DFT results

| Formula | Symmetry | System | Functional | Remark | Conduction-band effective mass [mₑ] |
|---|---|---|---|---|---|
| Li7TaO6 | R3 | +1.5% biaxial strain in the (0001) plane | DFT (r2SCAN) | doubtful | 2.74 |
| ordered Ga0.5Al0.5N | P3m1, #156 | - | DFT-PBE | - | 0.27 |